Computed values

crystal & symmetry & system & theory & remark & thermodynamically stable defect charge state at the core, midgap Fermi level [e] & thermodynamically stable defect charge state in bulk, midgap Fermi level [e] \\
\hline
aluminum arsenide (AlAs) & F$\bar{4}$3m, No. 216 & C substituting for As at the Al core of a 30° Shockley partial, Burgers vector 1/6⟨112⟩, line along ⟨110⟩, glide plane (111), core structure: glide set, with its core atoms paired along the line, one defect per 16.1 Å of line & HSE06 on r2SCAN geometries & not checked against measurements & 1 & -1 \\